{"compound": "Ir4P4TeS3", "space_group": "R3", "method": "r²SCAN+D3(BJ)-ATM", "electron band mass [m_0]": 0.59}
{"compound": "IrW7", "space_group": "#12", "method": "SevenNet-0 (machine-learned potential)", "bulk modulus B_0 [GPa]": 321}
{"compound": "CaHfP", "space_group": "P4/nmm", "method": "PET-MAD-S 1.6 (machine-learned potential)", "formation enthalpy [eV/atom]": -0.97}
{"compound": "Co3PdGeSi3", "space_group": "#146", "method": "HSE06", "computed energy band gap [eV]": 0.00}
{"compound": "GeTe2", "space_group": "#139", "method": "rVV10", "remark": "without LO-TO splitting", "top zone-centre optical mode [cm-1]": 162}
{"compound": "chalcopyrite GaCuS2", "space_group": "#122", "system": "-1% [110] uniaxial strain", "method": "HISS+SOC", "minimum optical phonon frequency ω_min at the Γ point (imaginary modes negative) [cm-1]": 85.01}
{"compound": "GaNiTa", "space_group": "#216", "system": "(001) biaxial strain, ε = -2%", "method": "HSE06", "computed energy band gap [eV]": 0.23}
{"compound": "CuPO2", "space_group": "#122", "method": "RPA@r²SCAN", "formation enthalpy [eV/atom]": -0.34}
{"compound": "LaKFr2I6", "space_group": "#225", "method": "HSE06", "formation enthalpy [eV/atom]": -1.76}
{"compound": "HfSSe", "space_group": "P3m1", "method": "HSE06+D3(BJ)", "computed energy band gap [eV]": 0.87}
{"compound": "Ru5TaSi4", "space_group": "#123", "method": "PBEsol", "remark": "doubtful", "minimum optical phonon frequency ω_min at the Γ point (imaginary modes negative) [cm-1]": 40.95}
{"compound": "Ga2B5N6P", "space_group": "R3m", "method": "PET-MAD-S 1.6 (machine-learned potential)", "minimum optical phonon frequency ω_min at the Γ point (imaginary modes negative) [cm-1]": 87.72}